Simulation summary

formula  space group  system  theory  remark  formation enthalpy [eV]
In2CO  R3m  neutral In vacancy (next to 1 C and 3 O), 28-atom cell, from the pure elements  MACE-MPA-0 (machine-learned potential)  -  1.8
Zr4CN3  C2/m  neutral carbon on the nitrogen site (CN) (site 2 of 2), supercell size: 32 atoms, reference: pure elements  PET-OMat-S (machine-learned potential)  -  2.2
AgTaS3  Cmcm  neutral copper interstitial (Cu_{i}), supercell size: 30 atoms, reference: pure elements  PBE  -  0.9
CdZnW2O8  P2  neutral vacancy on the tungsten sublattice (VW) (4-fold site), supercell size: 24 atoms, reference: pure elements  r2SCAN  doubtful: it includes the strain energy of another functional's geometry  12.6
RuNiSi2  Pmn21  neutral Ru vacancy, 32-atom cell, from the pure elements  MS2  doubtful: it includes the strain energy of another functional's geometry  3.2
MgZnO2  R-3m  neutral Mg-on-Zn antisite, 52-atom cell, from the pure elements  PBEsol  -  -2.8
Hf2Ge  I4/mcm  neutral vacancy on the germanium sublattice (VGe), Ge-rich environment, 24 atoms per supercell  PBEsol  doubtful: it includes the strain energy of another functional's geometry  3.6
W4S3Se5  P3m1  neutral selenium on the tungsten site (SeW) (site 1 of 4), supercell size: 36 atoms, reference: pure elements  PBE+D3(BJ)  -  5.0
HfTiW4  F-43m  neutral hafnium on the tungsten site (HfW), supercell size: 24 atoms, reference: pure elements  PET-OMat-S (machine-learned potential)  -  1.0
PtSSe  P3m1  neutral hydrogen interstitial (H_{i}), supercell size: 24 atoms, reference: pure elements  SevenNet-0+D3(BJ) (machine-learned potential)  -  0.1
chalcopyrite AgInSe2  -  neutral vacancy on the indium sublattice (VIn), supercell size: 32 atoms, reference: pure elements  PBEsol  -  3.3
BiPd  P63/mmc  neutral vacancy on the palladium sublattice (VPd), Pd-rich environment, 32 atoms per supercell  r2SCAN  doubtful  0.7
kyanite (Al2SiO5)  -  neutral vacancy on the oxygen sublattice (VO) (site 3 of 10), supercell size: 32 atoms, reference: pure elements  PBEsol  -  6.0
WMo3Te8  P-6m2  neutral vacancy on the tellurium sublattice (VTe) (site 1 of 4), supercell size: 36 atoms, reference: pure elements  rVV10  -  2.1
CuAu-I AlGaAs2  -  neutral aluminum on the gallium site (AlGa), supercell size: 32 atoms, reference: pure elements  r²SCAN+D3(BJ)  doubtful: it includes the strain energy of another functional's geometry  -0.3
Hf2TiNb3N6  P3m1  neutral vacancy on the titanium sublattice (VTi), supercell size: 48 atoms, reference: pure elements  SevenNet-l3i5 (machine-learned potential)  -  3.6